Computed values

Compound & Space group & System & Functional & Surface energy [J/m2] \\
\hline
γ-TeO2 & P212121 & (100) surface, 10.7 Å film & HSE06 hybrid DFT & 0.55 \\